Simulation summary

| Formula | Space group | Case | Theory | Remark | ¹⁷O A-tensor eigenvalue of smallest magnitude [MHz] | Intermediate-magnitude principal value of the ¹⁷O hyperfine tensor [MHz] | Principal component of A(¹⁷O) with the largest absolute value [MHz] | Core spin-polarisation contribution to A_iso(¹⁷O) [MHz] |
|---|---|---|---|---|---|---|---|---|
| α-quartz SiO2 | P3221 | Al on Si's site next to Al on Si's site, charge -1, spin 1/2, about C1 symmetry, nucleus: O with 1 Si at 1.58 Å and 1 Al at 1.70 Å, 2.73 Å from the atom with the most spin | DFT-HSE06 | - | 5.60 | 5.67 | -19.9 | 6.93 |
| alpha-Al2O3 | R-3c | C on Al's site next to a vacancy of Al, charge 0, spin 1, about C1 symmetry, nucleus: O with 3 Al at 1.87 to 1.94 Å, 5.09 Å from the atom with the most spin | DFT-HSE06 | the ground state is unsure | 35.1 | 35.5 | -148 | 51.1 |
| baddeleyite-type HfO2 | - | Li_i, charge 0, spin 1/2, about C1 symmetry, nucleus: O with 4 Hf at 2.13 to 2.25 Å, 3.82 Å from the atom with the most spin | DFT-HSE06 | this charge is never the stable one | 0.35 | 0.84 | -10.3 | 2.22 |